{"compound": "TeSe₄", "space_group": "Cc, #9", "method": "r2SCAN+rVV10", "remark": "without LO-TO splitting", "maximum zone-center phonon frequency (no LO-TO splitting) [1/cm]": 280}